| compound | symmetry | case | functional | remark | result |
|---|---|---|---|---|---|
| beta-Si3N4 | P63/m | interstitial P, with the pure elements as reservoirs | r²SCAN with HSE06 band edges | a lower state may be missing; not checked against measurements | formation energy with Fermi level in mid gap 5.98 eV; most stable charge with Fermi level in mid gap 0.00 e |
| sapphire (Al<sub>2</sub>O<sub>3</sub>) | - | P replacing O, using elemental reference phases for the atomic chemical potentials | r²SCAN with HSE06 band edges | not checked against measurements | formation energy with Fermi level in mid gap 11.18 eV; most stable charge with Fermi level in mid gap 0.00 e |
| molybdenite (MoS<sub>2</sub>) | No. 194 | Bi replacing S, using elemental reference phases for the atomic chemical potentials | rev-vdW-DF2 with HSE06 band edges | not converged with the cell's size; not checked against measurements | formation energy with Fermi level in mid gap 2.19 eV; most stable charge with Fermi level in mid gap -1 e |
| α-Ga<sub>2</sub>O<sub>3</sub> | No. 167 | La replacing Ga, using elemental reference phases for the atomic chemical potentials | rev-vdW-DF2 with HSE06 band edges | not checked against measurements | formation energy with Fermi level in mid gap -1.40 eV; most stable charge with Fermi level in mid gap 0.00 e |
| zinc-blende CdS | - | Al replacing Cd, using elemental reference phases for the atomic chemical potentials | DFT-HSE06 | not checked against measurements | formation energy with Fermi level in mid gap -1.58 eV; most stable charge with Fermi level in mid gap 1 e; formation energy with Fermi level at valence band top (charge +1) -2.63 eV |
| Cu2O | Pn-3m | Li on Cu's site, with the pure elements as reservoirs | DFT-HSE06 | not checked against measurements | formation energy with Fermi level in mid gap -2.01 eV; most stable charge with Fermi level in mid gap 0.00 e; formation energy with Fermi level at valence band top (charge 0) -2.01 eV |
| Ge | - | F interstitial, using elemental reference phases for the atomic chemical potentials | DFT-HSE06 | an unsure finite-size correction; a lower state may be missing; not checked against measurements | formation energy with Fermi level in mid gap -1.73 eV; most stable charge with Fermi level in mid gap -1 e; formation energy with Fermi level at valence band top (charge +1) -1.55 eV; formation energy with Fermi level at valence band top (charge -1) -1.35 eV |
| Dy2O3 | Ia-3 | H on O's site, with the pure elements as reservoirs | rev-vdW-DF2 with HSE06 band edges | the guest's 4f shell is frozen; not checked against measurements | formation energy with Fermi level in mid gap 4.04 eV; most stable charge with Fermi level in mid gap 1 e |
| 4H-SiC | P63mc | Bi on C's site, on the 2b site with 4 Si neighbours at a mean 1.88 Å, with the pure elements as reservoirs | DFT-HSE06 | not checked against measurements | formation energy with Fermi level in mid gap 8.57 eV; most stable charge with Fermi level in mid gap 1 e; formation energy with Fermi level at valence band top (charge +2) 6.95 eV; formation energy with Fermi level at valence band top (charge +1) 7.00 eV; formation energy with Fermi level at valence band top (charge 0) 9.89 eV |
| monoclinic As<sub>2</sub>Se<sub>3</sub> | - | Ru interstitial, using elemental reference phases for the atomic chemical potentials | r²SCAN+rVV10 with HSE06 band edges | a lower state may be missing; not checked against measurements | formation energy with Fermi level in mid gap 1.14 eV; most stable charge with Fermi level in mid gap 0.00 e |
| hafnon (HfSiO<sub>4</sub>) | - | Ga replacing Hf, using elemental reference phases for the atomic chemical potentials | rev-vdW-DF2 with HSE06 band edges | not checked against measurements | formation energy with Fermi level in mid gap 6.45 eV; most stable charge with Fermi level in mid gap -1 e |
| anosovite-type Ta<sub>3</sub>N<sub>5</sub> | - | Cl interstitial, using elemental reference phases for the atomic chemical potentials | rev-vdW-DF2 with HSE06 band edges | a lower state may be missing; not checked against measurements | formation energy with Fermi level in mid gap 1.26 eV; most stable charge with Fermi level in mid gap -1 e |
| rhombohedral BaTiO<sub>3</sub> | - | Cu interstitial, using elemental reference phases for the atomic chemical potentials | DFT-HSE06 | a lower state may be missing; not checked against measurements | formation energy with Fermi level in mid gap 2.76 eV; most stable charge with Fermi level in mid gap 2 e; formation energy with Fermi level at valence band top (charge +3) -2.77 eV; formation energy with Fermi level at valence band top (charge +2) -1.53 eV; formation energy with Fermi level at valence band top (charge +1) 1.15 eV |
| Si<sub>2</sub>CN<sub>4</sub> | No. 41 | Gd replacing Si, using elemental reference phases for the atomic chemical potentials | rev-vdW-DF2 with HSE06 band edges | not converged with the cell's size; the guest's 4f shell is frozen; not checked against measurements | formation energy with Fermi level in mid gap 0.23 eV; most stable charge with Fermi level in mid gap -1 e |
| zinc-blende AlP | No. 216 | Be replacing Al, using elemental reference phases for the atomic chemical potentials | r²SCAN with HSE06 band edges | not checked against measurements | formation energy with Fermi level in mid gap 1.28 eV; most stable charge with Fermi level in mid gap -1 e |
| h-BN | No. 194 | K interstitial, using elemental reference phases for the atomic chemical potentials | r²SCAN+rVV10 with HSE06 band edges | a lower state may be missing; not converged with the cell's size; not checked against measurements | formation energy with Fermi level in mid gap 1.83 eV; most stable charge with Fermi level in mid gap 1 e |